the first transition state in the aqueous cleavage of the Si-C bond of Si(OSiH3)(OH)2-CH3 (a cluster model of a low-k organosilicate) by two HF, 3 further explicit waters, etchant at 1 mol/L, its parts already together, associative path; at this point: Si-F forms and 2 H transfers by B3LYP-D4/C-PCM → d(Si–C) for the bond to the leaving group 1.859 Å, imaginary frequency magnitude 173 1/cm, forming Si–F bond distance 2.122 Å, forming bond–leaving group bond angle 84 °
amorphous Ga2O3, O atom (bonded to 3 Ga; 2.45 Å from the defect) (the lower in coupling of 2 such) at an O vacancy holding one H (charge -1; as H on metal; the missing O was bonded to 3 Ga; nearest metals Ga at 1.7 Å, Ga at 1.9 Å, Ga at 2.1 Å, Ga at 3.1 Å and Ga at 3.3 Å) by LAK on r²SCAN geometries (remark: such values missed their lab check; a learned potential made the glass; metals trap two of the electrons; includes a lasting rearrangement of the glass) → electric quadrupole coupling constant C_Q of the O-17 nucleus 4.98 MHz
amorphous GaZnO_x (Ga/Zn = 1/1), O atom (bonded to 1 Ga and 3 Zn; 3.13 Å from the defect) at an O vacancy (charge 0; the missing O was bonded to 1 Ga and 3 Zn; nearest metals Zn at 1.5 Å, Zn at 1.6 Å, Zn at 1.9 Å, Ga at 1.9 Å and Zn at 3.7 Å) by HSE06 on r²SCAN geometries (remark: such values missed their lab check; a learned potential made the glass) → electric quadrupole coupling constant C_Q of the O-17 nucleus 1.46 MHz
Co/Zr(0001) (single adatom, B step, triangular microfacet) by RPBE (remark: the program warned about an electronic state; functionals disagree on its spin; the slab's magnetism may be an artefact) → step-foot site energy referenced to the terrace -0.430 eV
Cu (Fm$\bar{3}$m), Co-Mn complex formed by replacing two Cu atoms with one Co and one Mn, supercell of 108 sites, pair 2.56 Å apart on sites 2.53 Å apart with 4 host neighbours in common, moments aligned parallel by r²SCAN → closest Mn-Cu contact 2.56 Å, offset Δr(Mn) from the lattice site 0.01 Å
hydroxylated monoclinic ZrO2(-111), with 4.5 bridging OH per nm², surface Zr atom (bonded to 6 O, and to N of the adsorbate; 1.2 Å below the adsorbate-free surface's top heavy atom) beside the adsorbed product of the step O-H* + SiH(NMe2)3 → O-SiH(NMe2)2* + HNMe2, coverage 0.75 per nm² by r²SCAN on r²SCAN+rVV10 geometries (remark: the product may have lower forms) → ground-state q$_{Bader}$(Zr) 2.66 e, Bader charge on Zr in the core-hole state, including the charge of the hole 2.67 e
aqueous [Zr(C6H6NO6)(OH)(H2O)3], dodecahedral, singlet, ligand bound by 1 amine N and 3 carboxyl O; ligand, in any protonation state: nitrilotriacetate by B3LYP-D4/C-PCM with no outer waters → O–H bond length for the most positively charged H 0.972 Å, zero-point vibrational energy 577.8 kJ/mol, coordination number of the Zr center 8
the aqueous cleavage of the Ge-H bond of GeH2(GeH3)-H (a cluster model of germanium) by OH⁻ with N(CH3)4⁺, 3 further explicit waters, etchant at 1 mol/L, its parts already together, an alternative to the lowest path found, direct path with no adduct by ωB97M-V/C-PCM//B3LYP-D4 (remark: this method missed its lab check; ωB97M-V's barriers for Ge and SiGe are far above those from measured etch rates) → Gibbs energy of activation at 25 °C taken as the largest increase from the reactants or any preceding minimum 131.1 kJ/mol
SiHCl$_{3}$ adsorbed on the Si-terminated (011) surface of MnP-type RhSi (axes b < a < c) with 20.2 Rh per nm² adsorbed beforehand, A = 1.58 nm² by r²SCAN+rVV10//rev-vdW-DF2 (remark: the same calculation in rev-vdW-DF2 missed its lab check on clean surfaces; an adsorbed state may be short-lived; it may split as it lands) → adsorption energy (negative values indicate binding) -1.08 eV, change in adsorbate binding energy from the clean surface (positive = weakened, negative = strengthened) -0.53 eV
amorphous In-Ga-Zn oxide (In:Ga:Zn = 5:1:6), O atom (bonded to 2 In and 1 Zn at 1.90 to 2.17 Å), defect-free, quenched sample 5 by LAK on r²SCAN geometries (remark: such values missed their lab check; a learned potential made the glass) → electric quadrupole coupling constant C_Q of the O-17 nucleus 5.34 MHz
niobium nitride Nb$_{4}$N$_{3}$ (I4/mmm), vacancy-mediated migration of Zr, substituting for Nb, as a complex with a vacant Nb site by PBEsol on r²SCAN geometries (remark: not checked against measurements) → E$_{b}$(solute–vacancy), with E$_{b}$ > 0 for attraction 0.06 eV
tungsten selenide WSe$_{2}$, struck Se lattice atom, 2H polytype (3 W neighbours), 150-atom box at 0 K on the r2SCAN+rVV10 lattice, knock-on velocity parallel to [-0.18 -0.82 1 0.12], 50° from head-on at a bonded neighbour, clearing the W atom 4.1 Å ahead by 0.8 Å, single 51.4 eV knock-on run by r²SCAN molecular dynamics → PKA displacement magnitude Δr(t = 695.27 fs) 2.40 Å, PKA displacement magnitude Δr(t = 1040.04 fs) 3.22 Å, PKA displacement magnitude Δr(t = 1558.69 fs) 3.22 Å